Computed values

Li1 Na2 Sb1 (F-43m) | optB88-vdW | bulk modulus: 26 GPa
Hf2 In2 N1 (R-3m) | GGA-PBEsol | bulk modulus: 120 GPa
F4 Rb2 V1 (I4/mmm) | MACE-MPA-0+D3(BJ) (machine-learned potential) | bulk modulus: 40 GPa
Mg4CuAg3Sb4 (P-43m) | PET-OMAD-S (machine-learned potential) | bulk modulus: 63 GPa
Ga1 K1 O2 (I-42d) | GGA-PBEsol | bulk modulus: 66 GPa
Au1 O6 Sc3 (P-1) | MACE-MPA-0 (machine-learned potential) | bulk modulus: 136 GPa
Mg2CdZn2O5 (I-4m2) | HISS | bulk modulus: 137 GPa
Pt2 S2 Se4 Zr1 (P3m1) | HSE06+D3(BJ) | bulk modulus: 58 GPa
Ag1 Ca1 Ga1 Sr1 (F-43m) | PET-OMAD-S (machine-learned potential) | bulk modulus: 35 GPa
Au8 Sc2 Ti1 Zr1 (I4/mmm) | PET-OMat-S (machine-learned potential) | bulk modulus: 132 GPa
SrNiSO6 (P312) | HSE | bulk modulus: 136 GPa
Al2 La1 Mg1 (P4/mmm) | optPBE-vdW | bulk modulus: 51 GPa
Hf1 Nb1 V4 (F-43m) | MACE-MPA-0 (machine-learned potential) | bulk modulus: 161 GPa
Al1 Ga1 S2 (P-6m2) | PET-OMAD-S+D3(BJ) (machine-learned potential) | bulk modulus: 42 GPa
Cu2 Ni1 Sn1 (P4/mmm) | GGA-PBEsol | bulk modulus: 152 GPa
W2ZnSe4 (Fd-3m) | HSE | bulk modulus: 100 GPa